DFT results

According to PBEsol, TaVCrRu (space group P4mm) has a cell volume per atom of 14 Å³ per atom.

At the LDA level, Ta<sub>2</sub>NbIn (space group P4/mmm) (remark: doubtful) shows an average electron speed at the Fermi level of 3.386 10⁵ m/s.